Computed values

When As1 Br1 Po1 (space group P3m1) is calculated with r²SCAN+rVV10, the energy of formation is -0.3 eV per atom.

We ran DFT-LDA on cobalt indium boride (Co<sub>3</sub>In<sub>2</sub>B<sub>2</sub>) (space group Cmmm) (remark: doubtful: it includes the strain energy of another functional's geometry) and found that its energy of formation is -0.1 eV per atom.